Simulation summary

Compound  Space group  System  lab value  Functional  Remark  Result
CoFe  Cmmm  (010) surface, 11.9 Å film  -  MEAM (force field)  -  γ_surf 2.2 J m-2
CuIn2S4  I41/amd  Mn substituting for In, 1 in 8  -  LDA  doubtful  electronic DOS in a window of about ±0.4 eV centered on the Fermi energy 0.431 states/eV per atom; spin polarization near the Fermi level 7.71 %
zincblende magnesium selenide  -  (110) surface, 6.3 Å thick film  -  HSE06@PBE  -  E_vac − E_VBM 6.6 eV
tetragonal Y2BiO2  I4/mmm  neutral Y vacancy (V_Y), 25-atom supercell  -  PBE  -  electronic DOS in a window of about ±0.4 eV centered on the Fermi energy 0.257 states/eV per atom
monoclinic RuCoSi4  C2/m  (110) surface, 3.6 Å thick film  -  PBE  -  electronic DOS in a window of about ±0.2 eV centered on the Fermi energy 0.668 states/eV per atom
tetragonal Y6GaBCPb  P4mm  -  -  LDA  -  formation enthalpy -0.5 eV atom⁻¹
trigonal CdHgTe2  P3m1  (11-20) surface, 9.4 Å thick film  -  PBE  -  electron affinity (EA) 4.1 eV
monoclinic MoAg  P21/m  (010) surface, 12.3 Å thick film  -  PBEsol  -  work function Φ 4.6 eV
CdI2-type FeBr2  P-3m1  sheet, 1 layer  -  LDA  -  electronic DOS in a window of about ±0.2 eV centered on the Fermi energy 1.004 states/eV per atom; spin polarization near the Fermi level -100 %; largest local spin magnetic moment μ_spin 3.342 Bohr magnetons
hexagonal TaWS4  P-6m2  vanadium at the Ta position, 1-in-4 replacement  -  PBE+D3(BJ)  -  a 3.211 Å; lattice parameter c 11.99 Å; average bond length at the dopant site (6 nearest neighbors) 2.387 Å; ΔV_atom/V_atom -1.377 %
tetragonal Pb4SSe3  P4/mmm  (110) surface, 15.1 Å thick film  -  HSE06  -  calculated electronic band gap 1.2 eV
rhombohedral Bi5Sb3  R3m  Sn at the Bi position (Sn_Bi) (next to 3 Sb), dopant: Sn, 5%  -  r2SCAN  -  calculated E_LUMO − E_HOMO 0.000 eV
monoclinic zirconia  P21/c  (010) surface, 7.9 Å thick film  ZrO2 (monoclinic, P21/c): mean surface energy 1.9 J/m² (surface enthalpy, derived from calorimetric data)  r2SCAN  -  γ_surf 2.6 J m-2
trigonal PtSeTe  P3m1  (11-20) surface, 11.8 Å thick film  -  PBE  -  calculated electronic band gap 0.0 eV
NaCl-type scandium phosphide  -  (001) surface, 10.6 Å thick film  -  PBE  -  γ_surf 0.7 J m-2
tetragonal titanium diantimonide  I4/mcm  neutral interstitial H (H_i), 24-atom supercell  -  r2SCAN  -  electronic DOS in a window of about ±0.4 eV centered on the Fermi energy 0.377 states/eV per atom
tetragonal Y2RhZn  P4/mmm  neutral Rh vacancy (V_Rh), 32-atom host supercell, chemical potentials taken from the elemental phases  -  SevenNet-0 (machine-learned potential)  -  formation energy E_f 2.0 eV
ScZn2Te3H  P-6m2  (11-20) surface, 5.8 Å film  -  SevenNet-l3i5 (machine-learned potential)  -  γ_surf 0.1 J m-2
cubic iron  Fm-3m  (110) surface, 12.0 Å thick film  Fe (phase not stated): mean surface energy 1.95 J/m² (crystal-vapor)  r2SCAN  doubtful: it includes the strain energy of another functional's geometry  γ_surf 3.4 J m-2
hexagonal ScAu3  P63/mmc  (0001) surface, 4.8 Å thick film  -  LDA  doubtful  electronic DOS in a window of about ±0.2 eV centered on the Fermi energy 0.399 states/eV per atom
B1 aluminum arsenide  -  (001) surface, 7.9 Å thick film  -  PBEsol  -  γ_surf 0.6 J m-2
hexagonal Cr3Ge2  P-6m2  Ga at the Ge position (Ga_Ge) (3-fold site), 1-in-12 replacement  -  PBEsol  -  electronic DOS in a window of about ±0.4 eV centered on the Fermi energy 0.729 states/eV per atom
Zn6AsP2Br3  P2  -  -  PBEsol  -  me* 0.41 m_e
monoclinic SnSi2N4  Pm  -  -  PET-MAD-S 1.6 (machine-learned potential)  -  bulk modulus K 154 GPa
B2 NiMn  -  (110) surface, 8.1 Å thick film  -  PBEsol  -  ⟨dNN⟩ 2.436 Å; height difference between the highest and lowest nuclei in the film 6.225 Å; min. internuclear distance 2.378 Å
Ni3Sn-type Ti3In  -  Ag at the In position (Ag_In), 1-in-6 replacement  -  PBEsol  -  substitution energy 1.2 eV
body-centered cubic nickel  -  -  Ni (bcc, Im-3m): saturation moment per atom 0.52 μB (film, grown on GaAs(100), thickness up to 3.5 nm)  WC  -  magnetization M 0.6 μB per atom
C11b niobium disilicide  -  neutral Si vacancy (V_Si), Si-rich case, periodic cell with 27 atoms  -  PET-OMat-S (machine-learned potential)  -  formation energy E_f 2.7 eV
trigonal Sn2SiGe3  P3m1  neutral antisite Sn on the Si sublattice (Sn_Si), 24-atom host supercell, chemical potentials taken from the elemental phases  -  PBE  doubtful: it includes the strain energy of another functional's geometry  formation energy E_f 0.4 eV
Ti3VMn4B4  Amm2  -  -  SevenNet-l3i5 (machine-learned potential)  -  GH 122.8 GPa; polycrystalline Young's modulus (Hill) 319.8 GPa; maximum phonon frequency at Γ (simulation cell) 757.2 cm^-1; mixing energy relative to VMnB and TiMnB in the Fmmm structure -43.10 meV atom⁻¹; Hill-averaged Poisson ratio 0.302; polycrystalline P-wave velocity 8.257 km/s
monoclinic Au3CuSn4  C2/m  -  -  PBEsol  -  formation enthalpy -0.2 eV atom⁻¹
hexagonal AuAg3  P63/mmc  (0001) surface, 4.8 Å thick film  -  PBE  -  work function Φ 4.6 eV